Simulation summary

[DFT (r2SCAN)] TmZn3 (Pnma): mean Bader charge (Tm) = 1.54 e, mean Bader charge (Zn) = -0.51 e
[DFT (r2SCAN)] Rb2NaAsO4 (P21/m): mean Bader charge (Rb) = 0.86 e, mean Bader charge (Na) = 0.88 e, mean Bader charge (As) = 2.74 e, mean Bader charge (O) = -1.34 e
[r2SCAN+U] MgMn2AsO4 (C2/c): mean Bader charge (Mg) = 1.76 e, mean Bader charge (Mn) = 1.50 e, mean Bader charge (As) = 1.02 e, mean Bader charge (O) = -1.44 e
[DFT (r2SCAN)] Li6WO6 (R-3): mean Bader charge (Li) = 0.89 e, mean Bader charge (W) = 3.12 e, mean Bader charge (O) = -1.42 e
[DFT (r2SCAN)] Cu3Zn4Ga (Pmma): mean Bader charge (Cu) = -0.15 e, mean Bader charge (Zn) = 0.12 e, mean Bader charge (Ga) = -0.02 e
[DFT (r2SCAN)] Sc5NbC4 (C2/m): mean Bader charge (Nb) = 1.87 e, mean Bader charge (C) = -2.10 e
[r2SCAN+rVV10] SrYCuTeSe2 (Cmcm): mean Bader charge (Sr) = 1.51 e, mean Bader charge (Y) = 1.92 e, mean Bader charge (Cu) = 0.19 e, mean Bader charge (Te) = -1.10 e, mean Bader charge (Se) = -1.26 e
[r2SCAN+rVV10] C12H10CoKN10 (C2/c): mean Bader charge (K) = 0.89 e, mean Bader charge (Co) = 1.01 e, mean Bader charge (C) = 0.76 e, mean Bader charge (N) = -1.41 e, mean Bader charge (H) = 0.31 e